[DFT (LDA)] wurtzite Al0.67Sc0.33N with Y on 16.7% of the cation sites, (0001) film at +2% biaxial strain, one quasi-random Al24Sc16Y8N48 cell, single domain (remark: the same calculation in r2SCAN+rVV10 missed its lab check): effective piezoelectric coefficient d33,f of a clamped film along the film normal = 32.14 pm/V
[DFT (r2SCAN)] polar orthorhombic (Pca21) ZrO2 with Y on 6.25% of the cation sites and compensating vacancies on 1.56% of the O sites, (111) film at +2% biaxial strain, one quasi-random Zr30Y2O63 cell, single domain, axis 1 the long one and 3 along the polarization as counted from fluorite (remark: not checked against measurements): effective piezoelectric coefficient d33,f of a clamped film along the film normal = 1.05 pm/V
[DFT-PBEsol] wurtzite ZnO with La on 12.5% of the cation sites and compensating vacancies on 6.25% of the cation sites, stress-free, one quasi-random Zn39La6O48 cell, single domain (remark: the same calculation in r2SCAN+rVV10 missed its lab check): effective piezoelectric coefficient d33,f of a clamped film along c = 8.06 pm/V
[DFT (r2SCAN)] wurtzite GaN containing 25 at.% scandium relative to total cations, (0001) film at 0% biaxial strain, one quasi-random Ga36Sc12N48 cell, single domain (remark: the same calculation in r2SCAN+rVV10 missed its lab check): effective piezoelectric coefficient d33,f of a clamped film along the film normal = 5.31 pm/V
[r²SCAN+rVV10] polar orthorhombic (Pca21) HfO2 with Y on 6.25% of the cation sites and compensating vacancies on 1.56% of the O sites, (001) film at -2% biaxial strain, one quasi-random Hf30Y2O63 cell, single domain, axis 1 the long one and 3 along the polarization as counted from fluorite (remark: not checked against measurements): effective piezoelectric coefficient d33,f of a clamped film along the film normal = -2.00 pm/V
[DFT (LDA)] wurtzite Al0.67Sc0.33N with Ga on 8.33% of the cation sites, (0001) film at -2% biaxial strain, one quasi-random Al28Sc16Ga4N48 cell, single domain (remark: the same calculation in r2SCAN+rVV10 missed its lab check): effective piezoelectric coefficient d33,f of a clamped film along the film normal = 7.75 pm/V
[r²SCAN+rVV10] wurtzite AlN co-doped with Ca (16.7% of cation sites) and Ti (16.7% of cation sites), (0001) film at -2% biaxial strain, one quasi-random Al32Ca8Ti8N48 cell, single domain (remark: this method missed its lab check): effective piezoelectric coefficient d33,f of a clamped film along the film normal = 3.99 pm/V
[r²SCAN+rVV10] wurtzite Al0.75Sc0.25N with Hf on 6.25% of the cation sites and compensating vacancies on 2.08% of the cation sites, (0001) film at 0% biaxial strain, one quasi-random Al32Sc12Hf3N48 cell, single domain (remark: this method missed its lab check): effective piezoelectric coefficient d33,f of a clamped film along the film normal = 12.39 pm/V
[DFT-PBEsol] polar orthorhombic (Pca21) HfO2 with Ca on 3.12% of the cation sites and compensating vacancies on 1.56% of the O sites, (001) film at +3% biaxial strain, one quasi-random Hf31CaO63 cell, single domain, axis 1 the long one and 3 along the polarization as counted from fluorite (remark: not checked against measurements): effective piezoelectric coefficient d33,f of a clamped film along the film normal = -9.06 pm/V
[DFT-PBEsol] wurtzite AlN co-doped with Mg (8.33% of cation sites) and Zr (8.33% of cation sites), (0001) film at 0% biaxial strain, one quasi-random Al40Mg4Zr4N48 cell, single domain (remark: the same calculation in r2SCAN+rVV10 missed its lab check): effective piezoelectric coefficient d33,f of a clamped film along the film normal = 7.27 pm/V
[DFT (LDA)] wurtzite AlN with Mg on 16.7% of the cation sites and Ta on 8.33% of the cation sites, (0001) film at -2% biaxial strain, one quasi-random Al36Mg8Ta4N48 cell, single domain (remark: the same calculation in r2SCAN+rVV10 missed its lab check): effective piezoelectric coefficient d33,f of a clamped film along the film normal = 4.54 pm/V
[DFT-PBEsol] La- and Ta-codoped o-Hf0.5Zr0.5O2 (Pca2₁), La at 6.25% and Ta at 6.25% of the cation sublattice, (001) film at -2% biaxial strain, one quasi-random Hf14Zr14La2Ta2O64 cell, single domain, axis 1 the long one and 3 along the polarization as counted from fluorite (remark: not checked against measurements): effective piezoelectric coefficient d33,f of a clamped film along the film normal = -2.58 pm/V
[DFT (r2SCAN)] wurtzite AlN with Lu on 33.3% of the cation sites, (0001) film at -2% biaxial strain, one quasi-random Al32Lu16N48 cell, single domain (remark: the same calculation in r2SCAN+rVV10 missed its lab check): effective piezoelectric coefficient d33,f of a clamped film along the film normal = 5.65 pm/V
[DFT-PBEsol] wurtzite AlN co-doped with Zn (16.7% of cation sites) and Hf (16.7% of cation sites), (0001) film at -3% biaxial strain, one quasi-random Al32Zn8Hf8N48 cell, single domain (remark: the same calculation in r2SCAN+rVV10 missed its lab check): effective piezoelectric coefficient d33,f of a clamped film along the film normal = 4.61 pm/V
[DFT-PBEsol] polar orthorhombic (Pca21) Hf0.5Zr0.5O2 with Ca on 3.12% of the cation sites and compensating vacancies on 1.56% of the O sites, (111) film at +3% biaxial strain, one quasi-random Zr16Hf15CaO63 cell, single domain, axis 1 the long one and 3 along the polarization as counted from fluorite (remark: not checked against measurements): effective piezoelectric coefficient d33,f of a clamped film along the film normal = 3.66 pm/V
[DFT-PBEsol] polar orthorhombic (Pca21) ZrO2 with Be on 3.12% of the cation sites and compensating vacancies on 1.56% of the O sites, (111) film at -2% biaxial strain, one quasi-random Zr31BeO63 cell, single domain, axis 1 the long one and 3 along the polarization as counted from fluorite (remark: not checked against measurements): effective piezoelectric coefficient d33,f of a clamped film along the film normal = -3.45 pm/V
[DFT (r2SCAN)] polar orthorhombic (Pca21) Hf0.5Zr0.5O2 with Sc on 6.25% of the cation sites and compensating vacancies on 1.56% of the O sites, (001) film at +2% biaxial strain, one quasi-random Hf15Zr15Sc2O63 cell, single domain, axis 1 the long one and 3 along the polarization as counted from fluorite (remark: not checked against measurements): effective piezoelectric coefficient d33,f of a clamped film along the film normal = -5.28 pm/V
[DFT (r2SCAN)] polar orthorhombic (Pca21) Hf0.5Zr0.5O2 with Ti on 6.25% of the cation sites, (001) film at -2% biaxial strain, one quasi-random Hf15Zr15Ti2O64 cell, single domain, axis 1 the long one and 3 along the polarization as counted from fluorite (remark: not checked against measurements): effective piezoelectric coefficient d33,f of a clamped film along the film normal = -1.80 pm/V
[DFT (LDA)] polar orthorhombic (Pca21) ZrO2, (001) film at -1% biaxial strain, single domain, axis 1 the long one and 3 along the polarization as counted from fluorite (remark: not checked against measurements): effective piezoelectric coefficient d33,f of a clamped film along the film normal = -3.82 pm/V
[DFT-PBEsol] wurtzite AlN with Zn on 8.33% of the cation sites and Hf on 8.33% of the cation sites, (0001) film at +1% biaxial strain, one quasi-random Al40Zn4Hf4N48 cell, single domain (remark: the same calculation in r2SCAN+rVV10 missed its lab check): effective piezoelectric coefficient d33,f of a clamped film along the film normal = 7.72 pm/V
[DFT (LDA)] wurtzite GaN containing 16.7 at.% scandium relative to total cations, (0001) film at +3% biaxial strain, one quasi-random Ga40Sc8N48 cell, single domain (remark: the same calculation in r2SCAN+rVV10 missed its lab check): effective piezoelectric coefficient d33,f of a clamped film along the film normal = 8.04 pm/V
[r²SCAN+rVV10] wurtzite Al0.75Sc0.25N containing 16.7 at.% gallium relative to total cations, (0001) film at 0% biaxial strain, one quasi-random Al28Sc12Ga8N48 cell, single domain (remark: this method missed its lab check): effective piezoelectric coefficient d33,f of a clamped film along the film normal = 7.77 pm/V
[DFT (r2SCAN)] polar orthorhombic (Pca21) HfO2 with Ba on 6.25% of the cation sites and compensating vacancies on 3.12% of the O sites, (001) film at +2% biaxial strain, one quasi-random Hf30Ba2O62 cell, single domain, axis 1 the long one and 3 along the polarization as counted from fluorite (remark: not checked against measurements): effective piezoelectric coefficient d33,f of a clamped film along the film normal = -7.42 pm/V
[r²SCAN+rVV10] polar orthorhombic (Pca21) ZrO2 with Gd on 12.5% of the cation sites and compensating vacancies on 3.12% of the O sites, (111) film at 0% biaxial strain, one quasi-random Zr28Gd4O62 cell, single domain, axis 1 the long one and 3 along the polarization as counted from fluorite (remark: not checked against measurements; a more distorted form of the stress-free polar phase is lower; functionals disagree widely): effective piezoelectric coefficient d33,f of a clamped film along the film normal = -0.42 pm/V